Calculated properties

- W (Im-3m), step along [-111] on the (211) surface, unreconstructed, one layer high, from the vicinal (734) surface with terraces 15.6 Å wide: DFT-PBEsol (remark: rough, as it depends on the slab's thickness; such dipoles came out smaller than the few measured ones) step dipole moment per period (positive if it lowers the work function) -0.027 D
- Co (P63/mmc), step edge parallel to [-12-10] between (10-10) terraces, (20-21) vicinal slab, no reconstruction, step height 1 layer, terrace width 7.9 Å, short first interlayer spacing on the terrace, second-lowest-energy step-edge termination (PBEsol), minimum coordination number 6 at Co: DFT-PBEsol (remark: such dipoles came out smaller than the few measured ones) step dipole moment per period (positive if it lowers the work function) 0.211 D